At the r²SCAN level, NaBiTeSe in R3m shows a V/N of 29.8 Å³/atom.